bare (100)-oriented silicon surface with asymmetric dimers in a primitive (2×2) pattern, C atom (bonded to H, 2 C and Co; one of 4 alike) of intact adsorbed CoCp(CO)2, surface coverage 0.85 nm⁻² by r²SCAN ΔSCF on r²SCAN+rVV10 geometries (remark: not checked against measurements; partly dissociated, with a bond stretched by over 18%; less sure, as electrons probably drifted into a level that the hole pulls down) → core-level C 1s binding-energy shift (relative to C bonded to H, 2 C and Co in gaseous CoCp(CO)2) -1.25 eV, final-state (screening) part of the C 1s shift (relative to C bonded to H, 2 C and Co in gaseous CoCp(CO)2) -2.24 eV
interstitial C at the asymmetric 70° grain boundary (10 -6 -4 1)/(8 -6 -2 -9) in hcp Ru, site ranked 9 of 94 from the most stable by a learned potential, 0.99 solute atoms per nm² by PBEsol (remark: not checked against measurements) → segregation energy E_seg, referenced to the lowest-energy site in bulk Ru (negative means segregation is favorable) -1.34 eV